First-principles data

According to PET-OMAD-S (machine-learned potential), pyrite-type RhSe$_2$ has a Hill-averaged shear modulus G$_H$ of 49.26 GPa, a modulus of elasticity (Hill average) of 130.7 GPa, a single-crystal elastic constant C11 of 202.4 GPa, a single-crystal elastic constant C12 of 86.80 GPa, a single-crystal elastic constant C44 of 44.25 GPa and a Poisson's ratio (Hill) of 0.326.
According to DFT-PBEsol, rhombohedral GaBAs$_2$ (R3m) (ε$_{biax}$ = +0.8% in the (0001) plane) has a Hill-averaged shear modulus G$_H$ of 63.16 GPa, a modulus of elasticity (Hill average) of 152.9 GPa, a single-crystal elastic constant C11 of 166.1 GPa, a single-crystal elastic constant C12 of 41.55 GPa and a single-crystal elastic constant C13 of 40.34 GPa.
At the PET-OMAD-S (machine-learned potential) level, AgAl3 (P4/mmm) shows a Hill-averaged shear modulus G$_H$ of 34.82 GPa, a modulus of elasticity (Hill average) of 92.55 GPa, a single-crystal elastic constant C11 of 140.6 GPa, a single-crystal elastic constant C12 of 73.78 GPa, a single-crystal elastic constant C13 of 56.08 GPa and a single-crystal elastic constant C33 of 158.6 GPa.
At the DFT-PBEsol level, cubic HfPtSi (F$\bar{4}$3m) (ε$_{biax}$ = -1.5% in the (111) plane) shows a Hill-averaged shear modulus G$_H$ of 72.03 GPa, a modulus of elasticity (Hill average) of 191.6 GPa, a strain energy of 8.648 meV atom⁻¹, a mean in-plane stress σ$_∥$ (positive = tensile) of -4.738 GPa and a Poisson's ratio (Hill) of 0.330.
According to PET-OMAD-S (machine-learned potential), TiSnS4 (I-4) has a Hill-averaged shear modulus G$_H$ of 8.69 GPa, a modulus of elasticity (Hill average) of 21.33 GPa, a single-crystal elastic constant C11 of 21.46 GPa, a single-crystal elastic constant C12 of 1.83 GPa, a single-crystal elastic constant C13 of 14.11 GPa and a single-crystal elastic constant C33 of 31.19 GPa.
According to PET-OMAD-S (machine-learned potential), cubic TiRuIrAl (F$\bar{4}$3m) has a Hill-averaged shear modulus G$_H$ of 124.9 GPa, a modulus of elasticity (Hill average) of 315.3 GPa, a single-crystal elastic constant C11 of 387.8 GPa, a single-crystal elastic constant C12 of 137.1 GPa, a single-crystal elastic constant C44 of 124.7 GPa and a Poisson's ratio (Hill) of 0.262.
According to DFT-PBEsol, cubic InB$_3$N$_4$ (P$\bar{4}$3m) has a Hill-averaged shear modulus G$_H$ of 151.5 GPa, a modulus of elasticity (Hill average) of 384.4 GPa, a single-crystal elastic constant C11 of 456.3 GPa, a single-crystal elastic constant C12 of 186.9 GPa and a single-crystal elastic constant C44 of 163.9 GPa.
According to DFT-r2SCAN, hexagonal VTa$_3$N$_4$ (P$\bar{6}$m2) has a Hill-averaged shear modulus G$_H$ of 254.6 GPa, a modulus of elasticity (Hill average) of 615.1 GPa, a single-crystal elastic constant C11 of 664.8 GPa, a single-crystal elastic constant C12 of 197.4 GPa, a single-crystal elastic constant C13 of 143.3 GPa and a single-crystal elastic constant C33 of 872.8 GPa.
In the lab, GeO2 (amorphous) shows a Young's modulus of 43 GPa. In the lab, GeO2 (amorphous, vitreous) shows a shear modulus of 18.1 GPa (298 K). At the DFT-PBEsol level, beta-cristobalite-type GeO$_2$ (I$\bar{4}$2d) shows a Hill-averaged shear modulus G$_H$ of 17.00 GPa, a modulus of elasticity (Hill average) of 42.03 GPa, a single-crystal elastic constant C11 of 59.69 GPa, a single-crystal elastic constant C12 of -6.36 GPa and a single-crystal elastic constant C13 of 22.43 GPa.
According to PET-OMAD-S (machine-learned potential), cubic ZrPtGe (F$\bar{4}$3m) has a Hill-averaged shear modulus G$_H$ of 58.71 GPa, a modulus of elasticity (Hill average) of 155.7 GPa, a single-crystal elastic constant C11 of 207.0 GPa, a single-crystal elastic constant C12 of 119.8 GPa, a single-crystal elastic constant C44 of 71.71 GPa and a Poisson's ratio (Hill) of 0.326.
At the DFT (LDA) level, fluorite-type ScH2 (Fm-3m) (remark: doubtful) shows a Hill-averaged shear modulus G$_H$ of 70.89 GPa, a modulus of elasticity (Hill average) of 174.8 GPa, a single-crystal elastic constant C11 of 180.2 GPa, a single-crystal elastic constant C12 of 73.55 GPa, a Poisson's ratio (Hill) of 0.233 and a polycrystalline longitudinal sound velocity of 8.191 km s⁻¹.
At the PET-MAD-S 1.6 (machine-learned potential) level, hexagonal CaScSiH (P$\bar{6}$m2) shows a Hill-averaged shear modulus G$_H$ of 28.52 GPa, a modulus of elasticity (Hill average) of 73.57 GPa, a Poisson's ratio (Hill) of 0.290, a polycrystalline longitudinal sound velocity of 6.278 km s⁻¹, a polycrystalline shear wave velocity of 3.416 km s⁻¹ and a θ$_D$ from the mean sound velocity of 422.3 K.
At the PET-OMAD-S (machine-learned potential) level, CuAg3Br4 (Pm-3m) shows a Hill-averaged shear modulus G$_H$ of 10.13 GPa, a modulus of elasticity (Hill average) of 28.67 GPa, a highest Γ-point phonon frequency of the simulation cell of 151.2 cm⁻¹, a Poisson's ratio (Hill) of 0.415, a polycrystalline longitudinal sound velocity of 3.219 km s⁻¹ and a polycrystalline shear wave velocity of 1.229 km s⁻¹.
According to PET-OMAD-S (machine-learned potential), hexagonal Ru$_3$Cu (P$\bar{6}$m2) has a Hill-averaged shear modulus G$_H$ of 128.1 GPa, a modulus of elasticity (Hill average) of 329.6 GPa, a single-crystal elastic constant C11 of 466.1 GPa, a single-crystal elastic constant C12 of 168.8 GPa, a single-crystal elastic constant C13 of 154.1 GPa and a single-crystal elastic constant C33 of 431.2 GPa.
At the DFT-PBEsol level, InBN2 (P-4m2) (-0.5% biaxial strain in the (001) plane) shows a Hill-averaged shear modulus G$_H$ of 115.3 GPa, a modulus of elasticity (Hill average) of 295.6 GPa, a single-crystal elastic constant C11 of 413.0 GPa, a single-crystal elastic constant C12 of 74.47 GPa and a single-crystal elastic constant C13 of 157.3 GPa.
At the PET-OMAD-S (machine-learned potential) level, NaCl-type ScAs (P = 10 GPa) shows a Hill-averaged shear modulus G$_H$ of 61.04 GPa, a modulus of elasticity (Hill average) of 158.0 GPa, a single-crystal elastic constant C11 of 308.9 GPa, a single-crystal elastic constant C12 of 37.55 GPa, a single-crystal elastic constant C44 of 33.36 GPa and a Poisson's ratio (Hill) of 0.294.
In experiments on unstrained MgO (cubic, Fm-3m), the Young's modulus is 320 GPa. In experiments on unstrained MgO (periclase, Fm-3m), the shear modulus is 130.8 GPa (single crystal, 298 K, Hill average from single-crystal moduli). In experiments on unstrained MgO (rock salt, Fm-3m), the Poisson's ratio is 0.185 (300 K, Hill average of single-crystal constants, ultrasonic pulse). According to DFT-PBEsol, MgO (sheared by +3.38% between the [001] and [110] axes) has a Hill-averaged shear modulus G$_H$ of 124.6 GPa, a modulus of elasticity (Hill average) of 295.8 GPa, a strain energy of 4.810 meV atom⁻¹, a tangential stress of 4.874 GPa and a Poisson's ratio (Hill) of 0.187.
According to PET-OMAD-S (machine-learned potential), tetragonal TaP (I4$_1$md) has a Hill-averaged shear modulus G$_H$ of 108.6 GPa, a modulus of elasticity (Hill average) of 276.3 GPa, a single-crystal elastic constant C11 of 337.8 GPa, a single-crystal elastic constant C12 of 168.8 GPa, a single-crystal elastic constant C13 of 138.0 GPa and a single-crystal elastic constant C33 of 271.6 GPa.
At the DFT-PBEsol level, trigonal BaGaGeH (P3m1) shows a Hill-averaged shear modulus G$_H$ of 38.69 GPa, a modulus of elasticity (Hill average) of 91.84 GPa, a single-crystal elastic constant C11 of 122.7 GPa, a single-crystal elastic constant C12 of 23.60 GPa and a single-crystal elastic constant C13 of 26.13 GPa.
According to MACE-MPA-0 (machine-learned potential), TaNbN2 (P-6m2) has a Hill-averaged shear modulus G$_H$ of 174.5 GPa, a modulus of elasticity (Hill average) of 457.5 GPa, a single-crystal elastic constant C11 of 672.0 GPa, a single-crystal elastic constant C12 of 279.0 GPa, a single-crystal elastic constant C13 of 233.7 GPa and a single-crystal elastic constant C33 of 801.4 GPa.
At the DFT-PBEsol level, cubic Ba$_2$MgWSe$_6$ (Fm$\bar{3}$m) shows a Hill-averaged shear modulus G$_H$ of 15.94 GPa, a modulus of elasticity (Hill average) of 43.77 GPa, a single-crystal elastic constant C11 of 78.71 GPa, a single-crystal elastic constant C12 of 46.64 GPa, a single-crystal elastic constant C44 of 15.88 GPa and a Poisson's ratio (Hill) of 0.373.
At the PET-MAD-S 1.6 (machine-learned potential) level, trigonal PbBe$_2$P$_2$ (P$\bar{3}$m1) shows a Hill-averaged shear modulus G$_H$ of 38.17 GPa, a modulus of elasticity (Hill average) of 97.29 GPa, a single-crystal elastic constant C11 of 142.5 GPa, a single-crystal elastic constant C12 of 37.48 GPa, a single-crystal elastic constant C13 of 38.20 GPa and a single-crystal elastic constant C33 of 134.6 GPa.
According to PET-OMAD-S (machine-learned potential), tetragonal ordered Mg$_2$Sn$_{0.5}$Si$_{0.5}$ (P4/mmm) has a Hill-averaged shear modulus G$_H$ of 29.10 GPa, a modulus of elasticity (Hill average) of 72.18 GPa, a highest Γ-point phonon frequency of the simulation cell of 293.4 cm⁻¹, an E$_{mix}$ (ref. Mg$_2$Si and Mg$_2$Sn, both Fm$\bar{3}$m) of 16.49 meV atom⁻¹, a Poisson's ratio (Hill) of 0.240 and a polycrystalline longitudinal sound velocity of 5.411 km s⁻¹.
At the PET-OMAD-S (machine-learned potential) level, rhombohedral Al$_2$PN (R3m) shows a Hill-averaged shear modulus G$_H$ of 47.97 GPa, a modulus of elasticity (Hill average) of 126.3 GPa, a single-crystal elastic constant C11 of 170.2 GPa, a single-crystal elastic constant C12 of 79.71 GPa, a single-crystal elastic constant C13 of 70.56 GPa and a single-crystal elastic constant C33 of 269.8 GPa.